First-principles data

| Formula | Case | Method | Remark | Segregation-induced change in GB specific resistance [fΩ m²] | ASR (area-specific resistance) [fΩ m²] | Mean electron reflection probability [%] | Areal Landauer conductance [×10¹⁵ S/m²] |
|---|---|---|---|---|---|---|---|
| Si-decorated Σ17 [001](530) symmetric tilt GB of bcc-W | interstitial, 3.42 solute atoms per nm² | PBEsol + Landauer transport | the same calculation in r2SCAN missed its lab check on pure metals' clean boundaries; the solute changed the boundary's structure; the functionals differ widely on the added resistance; may not be converged | 0 | 1.40 | 56.3 | 0.4029 |
| Mn-for-Ru substitution at the Σ7 [-111] (321) symmetrical tilt GB of RuAl (CsCl prototype) | 3.0 solute atoms per nm² | r2SCAN + Landauer transport | this method missed its lab check on pure metals' clean boundaries; what a magnetic solute adds depends strongly on the functional; may not be converged | 0.29 | 1.41 | 65.8 | 0.4677 |
| Ni-decorated bcc Mo Σ11(332)[1-10] symmetric tilt GB | substituting for Mo, 4.3 solute atoms per nm² | r2SCAN + Landauer transport | this method missed its lab check on pure metals' clean boundaries; may not be converged | -0.010 | 0.904 | 52.1 | 0.5763 |
| O at the Σ11 (113)[1-10] STGB in fcc Al | interstitial, 1.08 solute atoms per nm² | PBEsol + Landauer transport | the same calculation in r2SCAN missed its lab check on pure metals' clean boundaries; may not be converged | 0.043 | 0.333 | 33.5 | 1.007 |
| W substituting for Al at the (211) twin boundary of θ-CuAl2 | 2.71 solute atoms per nm² | LAK + Landauer transport | the same calculation in r2SCAN missed its lab check on pure metals' clean boundaries; may include another fault beside the boundary; may not be converged | 0.334 | 1.28 | 54.5 | 0.4248 |
| Co at the Σ19 (331)[1-10] symmetric tilt grain boundary in fcc Cu | substituting for Cu, 0.9 solute atoms per nm² | PBEsol + Landauer transport | the same calculation in r2SCAN missed its lab check on pure metals' clean boundaries; the solute hardly binds there; the solute's site lies off the boundary plane; what a magnetic solute adds depends strongly on the functional; may not be converged | 0.078 | 0.330 | 27.6 | 0.8378 |
| Ta at the Σ5 (001) twist grain boundary in fcc Ir | substituting for Ir, 1.35 solute atoms per nm² | r2SCAN + Landauer transport | this method missed its lab check on pure metals' clean boundaries; may not be converged | 0.072 | 0.676 | 57.8 | 0.8551 |
| substitutional Ni (on Ti) at the (113) twin interface in Strukturbericht C54 TiSi2 | 1.4 solute atoms per nm², with a the shortest axis and c the longest | r2SCAN + Landauer transport | this method missed its lab check on pure metals' clean boundaries; may not be converged | 0.1 | 1.78 | 51.6 | 0.2906 |
| Ru on the Co site at the Σ3 (112)[1-10] symmetric tilt GB in CaF₂-type CoSi2 | 0.96 solute atoms per nm² | PBEsol + Landauer transport | the same calculation in r2SCAN missed its lab check on pure metals' clean boundaries; may not be converged | 0.11 | 1.71 | 58.3 | 0.3409 |
| Zn at the symmetric tilt GB in hcp Ru with boundary plane (20-21) and tilt axis [1-210] | substituting for Ru, 1.39 solute atoms per nm² | r2SCAN + Landauer transport | this method missed its lab check on pure metals' clean boundaries; may not be converged | 0.087 | 0.554 | 45.4 | 0.8198 |
| Mo_Al at the Σ11 (113)[1-10] STGB in L1₂ Al3Sc | 0.9 solute atoms per nm² | r2SCAN + Landauer transport | this method missed its lab check on pure metals' clean boundaries; may not be converged | -0.080 | 1.66 | 48.7 | 0.2935 |
| Ag at the Σ3(111)[1-10] coherent twin boundary in fcc Rh | substituting for Rh, 5.33 solute atoms per nm² | r2SCAN + Landauer transport | this method missed its lab check on pure metals' clean boundaries; may not be converged | 0.238 | 0.312 | 40.8 | 1.310 |
| Mn substituting for Si at the (011) twin boundary in MnP-type NiSi | 3.01 solute atoms per nm² | r2SCAN + Landauer transport | this method missed its lab check on pure metals' clean boundaries; the solute hardly binds there; the solute's site lies off the boundary plane; the solute changed the boundary's structure; what a magnetic solute adds depends strongly on the functional; may not be converged | 0.45 | 2.28 | 56.3 | 0.2463 |
| W-substituted Σ5 (210)[001] STGB (Al site) of CsCl-type NiAl | 5.45 solute atoms per nm² | PBEsol + Landauer transport | the same calculation in r2SCAN missed its lab check on pure metals' clean boundaries; may not be converged | 0.706 | 1.49 | 60.3 | 0.4052 |